DFT results

Calculations on Na3WO3F3 in R3 with r2SCANh yield a computed electronic band gap of 5.9 eV.
Calculations on a (1 0 0) slab of Li2MnTeO6 in C2 (t_film = 9.5 Å) with HSE06 yield an electron affinity of 5.1 eV.
Calculations on a (1 0 0) slab of ordered In0.8Al0.2Sb in I-4m2 (t_film = 6.9 Å) with HSE06 yield an electron affinity of 4.4 eV.
With SCAN+rVV10, we obtain for Na2CrF4 in P21/c a computed electronic band gap of 1.7 eV.